V_N near the SiO₂/GaN(11̄00) interface, z = 0.5 Å into GaN, with z = 0 at interface 1, site surrounded by 3 Ga and 1 Si nearest neighbours | HSE (remark: one site in one model; the defect moves or rebonds away from this site) | total spin magnetization in charge state +3: 0.00 μB | closest Ga–Ga distance across the vacancy at charge +3: 3.17 Å
interstitial H near the interface of nitrided SiO2 on Si0.75Ge0.25(110) strained to Si, 0.5 Å inside a-SiO₂ from interface 1, coordinated by 1 N (q = +1) or 1 Si (q = -1) | HSE (remark: one site in one model) | total spin magnetization in charge state -1: 0.00 μB | closest-neighbor bond length of the H atom, to Si, charge state -1: 1.509 Å | IAO charge on the hydrogen atom (q = -1): -0.18 e
substitutional nitrogen (N_O) near the interface in an amorphous Al₂O₃-on-InGaZn₄O₇ stack, both layers amorphous, z = 1.0 Å into a-InGaZn₄O₇ (z = 0 at interface 1), bonding neighbors: 1 Al, 2 Ga, 1 Zn | HSE (remark: one site in one model) | total spin magnetization in charge state +4: 1 μB | closest-neighbor bond length of the N atom, to O, charge state +4: 1.313 Å | IAO charge on the nitrogen atom (q = +4): 0.13 e | largest Hirshfeld-projected spin on any one atom, an N atom, charge state +4: 0.52 μB
Mo vacancy (V_Mo) close to the interface between amorphous HfO₂ and the underlying monolayer MoS₂, in monolayer MoS₂, 3.1 Å from interface 2, coordinated by 6 S | HSE06+D3(BJ) (remark: one site in one model; a broken-symmetry spin state) | total spin magnetization in charge state +2: 0.00 μB | closest S–S distance across the vacancy at charge +2: 2.03 Å | largest Hirshfeld-projected spin on any one atom, an Mo atom, charge state +2: -0.30 μB
an O vacancy with added N near the interface of amorphous SiO2 on β-Ga2O3(-201), 1.0 Å into the β-Ga2O3 from interface 1 | HSE (remark: one site in one model) | total spin magnetization in charge state -1: 0.00 μB | closest-neighbor bond length of the N atom, to Si, charge state -1: 1.726 Å | IAO charge on the nitrogen atom (q = -1): -0.98 e
Al replacing the dangling-bond Ge (backed by two Ge and one O) near GeO₂ on Ge(001), in the germanium, 0.8 Å away from interface 1 | HSE (remark: one site in one model) | total spin magnetization in charge state 0: 0.00 μB | closest-neighbor bond length of the Al atom, to O, charge state 0: 1.698 Å | IAO charge on the aluminum atom (q = 0): 0.86 e
substitutional iron (Fe_Ga) near the interface in an amorphous Al₂O₃-on-InGa₃Zn₂O₈ stack, both layers amorphous, at a depth of 0.4 Å in amorphous InGa₃Zn₂O₈ from interface 1, 4-fold coordinated by O | HSE (remark: one site in one model) | total spin magnetization in charge state +1: 4 μB | closest-neighbor bond length of the Fe atom, to O, charge state +1: 1.701 Å | IAO charge on the iron atom (q = +1): 1.74 e | largest Hirshfeld-projected spin on any one atom, an Fe atom, charge state +1: 3.40 μB
N vacancy decorated with 2 H atoms in the interfacial region of Si₃N₄ on the polar faces of Al₀.₂₅Ga₀.₇₅N, depth 1.4 Å in Al₀.₂₅Ga₀.₇₅N from interface 1 between metal-polar (0001) Al₀.₂₅Ga₀.₇₅N and Si₃N₄ | HSE (remark: one site in one model; its depth differs with its charge) | total spin magnetization in charge state 0: 1 μB | largest Hirshfeld-projected spin on any one atom, an Ga atom, charge state 0: 0.20 μB
interstitial H near the interface of orthorhombic HfO2(100) on amorphous Al2O3, 3.6 Å into the amorphous Al2O3 from interface 1, bonded to 1 O at charge +1, bonded to 2 Al at charge -1 | HSE (remark: one site in one model) | total spin magnetization in charge state +1: 0.00 μB | closest-neighbor bond length of the H atom, to O, charge state +1: 0.986 Å | IAO charge on the hydrogen atom (q = +1): 0.39 e
interface-near V_Ge in pseudomorphically strained Ge on Si(001), 0.7 Å into the Ge from interface 1, at a site bonded to 2 Ge + 2 Si | HSE (remark: one site in one model) | total spin magnetization in charge state -2: 0.00 μB | closest Si–Si distance across the vacancy at charge -2: 2.71 Å
interstitial O near the interface of amorphous ZrO2 on amorphous Al2O3, 5.1 Å into the amorphous Al2O3 from interface 2, bonded to 2 O at charge +2, bonded to 3 Al at charge -2 | HSE (remark: one site in one model; the defect moves or rebonds away from this site) | total spin magnetization in charge state 0: 0.00 μB | closest-neighbor bond length of the O atom, to Al, charge state 0: 1.798 Å | IAO charge on the oxygen atom (q = 0): -0.89 e
substitutional F at the Se site in a freestanding 2H-WSe₂ monolayer under a compressive biaxial strain of 2% | HSE (remark: such sites, shapes and spins missed their lab check) | overall spin moment when the charge is -1: 0.0 μB | nearest-neighbour F–W distance in charge state -1: 2.21 Å | q_Bader(F), charge state -1: -0.76 e
N dangling bond back-bonded to two Si with F added, near the interface of Si₃N₄ with the polar faces of GaN, GaN(0001)/a-Si₃N₄, Ga face, interface 1, distance 2.7 Å into a-Si₃N₄ | HSE (remark: one site in one model; the passivant doesn't stay bonded at the defect; the defect moves or rebonds away from this site) | total spin magnetization in charge state -2: 0.00 μB | closest-neighbor bond length of the F atom, to Ga, charge state -2: 1.766 Å | IAO charge on the fluorine atom (q = -2): -0.55 e
Zn on Hf's site near the interface of amorphous HfO2 on amorphous InGaZn4O7, 2.5 Å into the amorphous HfO2 from interface 1, at a site bonded to 7 O | HSE (remark: one site in one model) | total spin magnetization in charge state +1: 1 μB | closest-neighbor bond length of the Zn atom, to O, charge state +1: 1.950 Å | IAO charge on the zinc atom (q = +1): 1.53 e | largest Hirshfeld-projected spin on any one atom, an O atom, charge state +1: 0.72 μB
H-decorated O vacancy near the interface of amorphous HfO₂ on amorphous SiO₂, 5.5 Å into the a-SiO₂ from interface 1 | HSE (remark: one site in one model; the passivant doesn't stay bonded at the defect; its depth differs with its charge) | total spin magnetization in charge state -1: 0.00 μB | closest-neighbor bond length of the H atom, to Si, charge state -1: 1.465 Å | IAO charge on the hydrogen atom (q = -1): -0.22 e
interstitial H near the interface of Hf0.5Zr0.5O2/SiO2 on Si(001), 0.7 Å into the amorphous SiO2 from interface 2, the first interface of SiO2 with Hf0.5Zr0.5O2, bonded to 1 O at charge +1, bonded to 1 Si at charge -1 | HSE (remark: one site in one model) | total spin magnetization in charge state +1: 0.00 μB | closest-neighbor bond length of the H atom, to O, charge state +1: 0.961 Å | IAO charge on the hydrogen atom (q = +1): 0.44 e
near-interfacial O_i defect in a heterostructure of a-Al₂O₃ on bixbyite In₂O₃(001), interface 2, depth 0.4 Å into a-Al₂O₃, CN(Al) = 2 and CN(In) = 1 for charge +2, CN(Al) = 4 for charge -2 | HSE (remark: one site in one model; its depth differs with its charge) | total spin magnetization in charge state -2: 0.00 μB | closest-neighbor bond length of the O atom, to Al, charge state -2: 1.780 Å | IAO charge on the oxygen atom (q = -2): -0.88 e
one NO molecule on free-standing graphene with a six-atom hole (one ring) whose 6 rim atoms each carry one H, in its physisorption well | RPBE-D3(0) on r²SCAN+rVV10 geometries | total magnetization: 1 μB
O dangling bond (backed by three Hf) with Cl in place of the O near the interface of amorphous HfO2 on monolayer WS2, 1.9 Å into the a-HfO₂ from interface 1 | HSE06+D3(BJ) (remark: one site in one model) | total spin magnetization in charge state 0: 0.00 μB | closest-neighbor bond length of the Cl atom, to Hf, charge state 0: 2.670 Å | IAO charge on the chlorine atom (q = 0): -0.36 e
isolated B atom on unsupported monolayer WS₂ (1H phase) with one upper-surface S vacancy, deposited from below, where it comes to rest | r²SCAN+rVV10 (remark: bonds of the sheet break open) | total magnetization: 1 μB
H interstitial near the interfaces of a ZrO₂/SiO₂/Si(001) gate stack, 2.7 Å on the a-SiO₂ side of interface 3, the second one between SiO₂ and ZrO₂, +1 state bonded to 1 O, -1 state bonded to 1 Si | HSE (remark: one site in one model) | total spin magnetization in charge state +1: 0.00 μB | closest-neighbor bond length of the H atom, to O, charge state +1: 0.975 Å | IAO charge on the hydrogen atom (q = +1): 0.40 e
an O vacancy with added 2 H near the interface of SiO2 on the polar faces of 4H-SiC (model 3), 0.8 Å into the amorphous SiO2 from interface 1, the Si face, (0001), of 4H-SiC against SiO2 | HSE (remark: one site in one model) | total spin magnetization in charge state 0: 0.00 μB
one F atom on free-standing monolayer h-BN with a Stone–Wales defect, binding site reached from the side opposite the upper one, the two sides of the relaxed defect differing | RPBE-D3(0) on r²SCAN+rVV10 geometries (remark: the atom heals the defect) | total magnetization: 1 μB
extra carbon atom in an interstitial position near the Al₂O₃/SiC(0001) boundary (4H polytype), depth 0.5 Å in the amorphous Al₂O₃ from interface 2 with the C-face (0001̄) 4H-SiC, bonds to 1 C and 3 Si when charged +2, to 2 Al, 1 C and 1 Si when charged -4 | HSE (remark: one site in one model; involves a charge that breaks a bond of the interface's own) | total spin magnetization in charge state -1: 1 μB | closest-neighbor bond length of the C atom, to O, charge state -1: 1.317 Å | IAO charge on the carbon atom (q = -1): 0.13 e | largest Hirshfeld-projected spin on any one atom, an C atom, charge state -1: 0.56 μB